With HSE06, we obtain for Lu on Hf's site next to W on Hf's site in monoclinic HfO2 [P21/c] (charge 0, spin 1/2, about C1 symmetry, nucleus: Hf with 7 O at 2.04 to 2.32 Å, 3.41 Å from the atom with the most spin) (remark: hardly checked against measurements for such a metal; the isotropic part lacks core polarization) a hafnium-177 hyperfine interaction tensor eigenvalue closest to zero of 5.95 MHz, a principal component of A(¹⁷⁷Hf) with the second-largest magnitude of 6.62 MHz and a hafnium-177 hyperfine interaction tensor eigenvalue farthest from zero of 8.58 MHz.